First-principles data

formula & system & functional & remark & result \\
\hline
hydroxylated (101) face of α-cristobalite SiO$_{2}$ with 4.9 OH nm⁻² present as single silanols & band of the symmetric Si-C stretch of CH3 bonded to Si (mixed with the symmetric Si-O stretch of O bonded to two Si; one mode per cell) at the reacting site before the step O-SiMe3* + SiCl4 → O-SiCl3* + SiMe3Cl (earlier: SiMe3(NMe2) binds at O-H and loses NMe2 as HNMe2), 1.6 nm² supercell & PBEsol & such values missed their lab check in r2SCAN+rVV10; less sure, as it couples to atoms that were held & harmonic frequency 586 1/cm \\
aminated m-HfO$_{2}$(001) carrying 3.8 μ2-NH$_{2}$ and 3.8 μ2-OH per nm² & band of the bend of OH bonded to two Hf (the lower in wavenumber of 2 such; 3 modes per cell) at the reacting site before the step N-H* + MoO2Cl2 → N-MoO2Cl* + HCl, 1.1 nm² supercell & PBEsol & such values missed their lab check in r2SCAN+rVV10 & harmonic vibrational frequency (intensity-weighted average) 882 1/cm \\
(0001) surface of β-Si$_{3}$N$_{4}$ bearing 6.0 NH$_{2}$ and 6.0 NH per square nanometer & band of the rock of CH3 bonded to N (the 2nd highest in wavenumber of 3 such; 2 modes per cell) at the reacting site before the step N-Hf(NH2)(NMe2)2* + NH3 → N-Hf(NH2)2(NMe2)* + HNMe2 (earlier: Hf(NMe2)4 binds at N-H and loses NMe2 as HNMe2, then NH3 replaces the grafted group's NMe2 with NH2, releasing HNMe2), 1.5 nm² supercell & r2SCAN+rVV10 & such values missed their lab check in r2SCAN+rVV10 & harmonic vibrational frequency (intensity-weighted average) 1147 1/cm; ν̃_harm with H replaced by ²H 924 1/cm \\